Compound	System	Theory	Remark	Enthalpy relative to the I-43d structure [meV/atom]
spinel silicon nitride	at 20 GPa	vdW-DF	doubtful: it includes the strain energy of another functional's geometry	-74.82